HfO₂(1̄11) in its monoclinic phase, terminated by 2.3 terminal and 2.3 bridging OH per square nanometre, with OH then replaced by Br at a density of 3.1 per square nanometre, recoil ejection of HfBr from the surface, one trajectory at a recoil energy of 23.82 eV, collective outward-normal kick to HfBr including bridging ligands, 5 Hf-O, 1 Hf-Br and 1 Br-Hf surface bonds, Hf 2.05 Å below the highest atom, 1.31 nm² cell, 0 K, departing species defined as the kicked atoms and any ligands hanging on them, excluding any that split off
functional: r²SCAN molecular dynamics
normal kinetic energy of the departing fragment at 13.3 fs: 21.93 eV
normal kinetic energy of the departing fragment at 25.3 fs: 18.94 eV
normal kinetic energy of the departing fragment at 38.8 fs: 15.64 eV
normal kinetic energy of the departing fragment at 55.3 fs: 12.17 eV
normal kinetic energy of the departing fragment at 73.3 fs: 8.68 eV
normal kinetic energy of the departing fragment at 94.3 fs: 5.06 eV